{"compound": "a-C:H (36 at.% H, C96H54)", "system": "one Kr atom, at rest in the lowest-energy site of one cell, centered 2.65 Å from the nearest atom of the pristine glass, shortest contact Kr–H 2.71 Å", "method": "r2SCAN+rVV10", "remark": "the glass is a bond-switching model", "Kr Bader charge [e]": 0.00, "largest shift in position of a host atom [Å]": 0.06, "distortion energy of the glass matrix [eV]": 0.01}